Task: estimate the rev-vdW-DF2 result for SiH3SiH2SiH2(a) → SiH2SiH2(a) + SiH3(a) at the Si-terminated Mo3Si(110) surface (remark: not checked against measurements; an adsorbate has partly split).
Answer: reaction energy (each species adsorbed separately) -1.05 eV

Q: What does r2SCAN+rVV10 give for AlMe3 adsorbed on bare wurtzite ZnO(10-10) (molecular adsorption, coverage 0.75 nm⁻²) (remark: at best metastable, as a reacted form is lower in r2SCAN+rVV10)?
A: The shortest bond from adsorbate C to surface Zn is 2.07 Å, the shortest bond from adsorbate Al to surface O is 1.81 Å and the largest change in Al-C bond length on adsorption is 0.272 Å.

Task: estimate the HSE06 (partly with r2SCAN force constants) + T-matrix and Boltzmann transport result for the Mo_Ga defect in wurtzite gallium mononitride [P63mc] (defect density 1e20 cm-3, +1 charge state, 2 unpaired spins, 300 K, BTE-RTA, electron-phonon scattering not included) (remark: the same calculation in r2SCAN missed its lab check on dopants that give free carriers; the defect's scattering is probably a little low; leaves out scattering by the defect's spin or reorientation; from a small supercell, whose images affect the defect strongly).
Answer: phonon frequency (below which 50% of the heat is carried) 2.3 THz and phonon mean free path (below which 50% of the heat is carried) 650 nm

Task: estimate the ωB97M(2)//PBE0-D3(BJ) result for gaseous MoHCl3(PMe3)2.
Answer: energy of the broken-symmetry singlet relative to the triplet 18.9 kJ/mol

Task: estimate the LAK ΔSCF on r2SCAN geometries result for a Hf atom (bonded to 7 O at 2.04 to 2.38 Å; 2.1 Å from the defect's centre; 3.2 Å into the monoclinic HfO2(010) from the electrode's outer plane) at an O vacancy (2.1 Å into the monoclinic HfO2(010) from the electrode's outer plane) in a stack of MIM structure with a monoclinic HfO2(010) dielectric, TiN(001) electrodes and 7.5 × 10¹⁴ cm⁻² of excess O (remark: atoms' shifts narrowly missed their lab check; one small model of the interface; includes a wider rearrangement of the stack; the frozen core made Hf's shifts 21% too large in test molecules).
Answer: core-level Hf 4f binding-energy shift (relative to the same atom without the defect) 0.12 eV

Q: What does r2SCAN-D4//ωB97X-D3(BJ) give for the gas-phase reaction Al(CH3CH(CH3)O)(CH3)2 + cyclo[OSiH2OSiH2OSiH2OSiH2] → Al(OSiH2OSiH2OSiH2OSiH2OCH(CH3)2)(CH3)2 (second reactant: a molecular model of a siloxane ring of four Si; surface modeled: silica) (remark: not checked against measurements; the new group bends back onto the metal, which a surface may not allow; the bond is only partly broken in the product)?
A: The reaction enthalpy at 298 K is -107.5 kJ/mol.

Task: estimate the r2SCAN-D4//ωB97X-D3(BJ) result for dissociative electron attachment to gas-phase CuCl(C2H4) producing CuCl⁻ and C2H4 (remark: not checked against measurements).
Answer: thermochemical threshold energy at 0 K 0.48 eV

Q: What does r2SCAN+rVV10 give for Hf(NEtMe)4 adsorbed on dried amorphous SiO2, with strained, exposed Si and 1.4 free OH per nm² (coverage 0.69 per nm², intact) (remark: this method missed its lab check; one small patch, and a learned potential made the glass; the surface is metastable, as it has a lower form; at best metastable, as a reacted form is lower in r2SCAN+rVV10)?
A: The adsorption energy (negative if bound) is -1.97 eV.